formula & system & theory & calculated HOMO-LUMO gap [eV] \\
\hline
kesterite-type Cu2ZnSnS4 & neutral Cu on the Zn site, supercell size: 32 atoms & DFT (PBE) & 0.000 \\